First-principles data

δ-GaSe (P6_3mc), [11-20] axis strained uniaxially by +1% by CHGNet 0.3.0+D3(BJ) (machine-learned potential) -> energy relative to the unstrained cell 0.179 meV/atom, uniaxial stress, positive in tension 0.391 GPa
TiSiC2 (P-4m2), +2.4% uniaxial strain along [100] by SCAN -> calculated band gap 0.93 eV
C4SiGe5 (Cm) by PET-OMat-S (machine-learned potential) -> bulk modulus 124 GPa
LuBiO2I2 (P4mm) by optB88-vdW -> volume 24.3 Å³ per atom
Nb3Mo2Co (P4/mmm) by vdW-DF-cx -> calculated band gap 0.00 eV
Ti2PdPtGe2 (P-4m2) by DFT (r2SCAN) -> highest zone-centre vibration of the computed cell 287.3 cm⁻¹, energy of mixing from TiPtGe and TiPdGe in the F-43m structure 1.412 meV/atom
CaGeTe2 (R-3m), at 1 GPa by DFT (r2SCAN) -> calculated band gap 1.74 eV
ZrAgZn2 (Fm-3m) by HSEsol+SOC -> density of states within about 0.2 eV of the Fermi level 0.363 states/eV per atom, mean Fermi velocity 6.548 10⁵ m/s
PtPd2Cd (P4/mmm), same cell size and shape as PtPd2In by DFT (r2SCAN) -> mean distance to the nearest neighbour 2.825 Å, mean distance from the Cd site to its 12 nearest neighbours 2.835 Å
TiMoSi2C4 (P3m1), P = 4 GPa by r2SCAN+SOC -> volume 11.5 Å³ per atom
Cd2HgS2Se (Cm) by Stillinger-Weber (force field) -> volume 25.9 Å³ per atom
Na2RhO2F (P-3m1) by DFT (r2SCAN) -> density 4.995 g/cm³, mean distance to the nearest neighbour 2.171 Å, lattice constant a 3.137 Å, lattice constant c 7.798 Å, mean distance from the Na site to its 6 nearest neighbours 2.316 Å